Calculated properties

rock salt AlN; r2SCAN meta-GGA; mean electron effective mass 0.39 electron masses
CdGe₂Cl₆ (No. 164); rVV10; mean electron effective mass 0.47 electron masses
KO₄Cl (No. 88); PW91; mean electron effective mass 0.62 electron masses
BiSb₅Se₉, two-dimensional crystal; DFT (PBEsol); mean electron effective mass 0.11 electron masses
Sc₂BiSbSe₄Te₂, two-dimensional crystal, +2% in-plane biaxial strain; DFT (PBEsol); mean electron effective mass 0.16 electron masses
Bi₂Sb₂S₃Se₃ (No. 160), uniaxially strained by +1.5% along [11̄00], zero transverse strain; r2SCAN+D3(BJ); mean electron effective mass 0.21 electron masses
Sb₂O₃ (No. 43), using the Au₂O₃ cell parameters; r2SCAN meta-GGA; mean electron effective mass 0.29 electron masses
Ge₈S₂Se₅Te (No. 6), -2% uniaxial deformation along [100]; r2SCAN meta-GGA; mean electron effective mass 0.28 electron masses